B3 AlAs, Ru substitutional on Al | DD-RSH-CAM (remark: less sure for a partly filled d or f shell) | transition level above valence band (+1/0): 0.88 eV | transition level below conduction band (+1/0): 1.36 eV | transition level above valence band (0/-1): 1.48 eV | transition level below conduction band (0/-1): 0.76 eV
amorphous phase of In-Ga-Zn-O with 2:1:1 cation stoichiometry, O atom (neighbours Ga at 1.83 Å (which has 4 O), Zn at 1.94 Å (4 O), In at 2.10 Å (5 O); 3.05 Å from the defect) at an O vacancy (charge +2; the missing O was bonded to 1 In, 2 Ga and 1 Zn; nearest metals Ga at 2.1 Å, Ga at 2.2 Å, In at 2.7 Å, Ga at 3.0 Å and Zn at 3.1 Å) | DFT (r2SCAN) (remark: such values missed their lab check; a learned potential made the glass; includes a lasting rearrangement of the glass; the sign means little, as η is near 1) | quadrupole coupling C_Q of ¹⁷O: 3.96 MHz | field-gradient asymmetry η: 0.95
amorphous SiO<sub>2</sub> film surface with an areal OH density of 4.1/nm², reaction O-[C8H11O2Si]* + HfCp(NMe2)3 → O-Hf(C5H5)(NMe2)2* + [C8H11O2Si]NMe2 (HfCp(NMe2)3 = (cyclopentadienyl)tris(dimethylamido)hafnium) at a full inhibitor layer of trimethoxy(phenyl)silane (bound by SiPh(OMe)3 + H* → SiC8H11O2* + CH4O; 2.1 per nm²), A = 1.45 nm², P = 10 Pa | transition-state theory on optB88-vdW//r²SCAN+rVV10 (remark: not checked against measurements; one patch of a glass that a learned potential made; the slab has a lower form; with estimated vibrations) | log10 of the net rate per site in s⁻¹, ignoring competing reactions (150 °C): -26.3 | log10 of the net rate per site in s⁻¹, ignoring competing reactions (250 °C): -22.5 | log10 of the net rate per site in s⁻¹, ignoring competing reactions (350 °C): -20.0
intermediate (INT) along the aqueous-phase pathway for Ga–O bond breaking by F⁻ in the Ga(OH)<sub>2</sub>(H<sub>2</sub>O)-OGa(OH)<sub>2</sub>(H<sub>2</sub>O) cluster model of Ga<sub>2</sub>O<sub>3</sub>, 3 further explicit waters, etchant at 1 mol/L, a path on which the metal first binds the new group; at this point: with the bond whole and a new group other than water on the metal | ωB97M-V/SMD//B3LYP-D4 | Ga-O Wiberg bond order (bond to the leaving group): 0.51 | intrinsic atomic orbital charge on the central Ga: 1.41 e | intrinsic atomic orbital charge on the leaving O: -0.84 e | Ga-F Wiberg bond order (new bond): 0.57